Simulation summary

* monoclinic HfO₂, Ta replacing Hf paired with N in an interstitial position: DFT-r2SCAN (remark: Ta_Hf–N_i(-2) can rearrange into a lower defect; Ta_Hf–N_i can rearrange into a lower defect) transition level above valence band (0/-2) 2.64 eV, transition level above valence band (-2/-3) 4.56 eV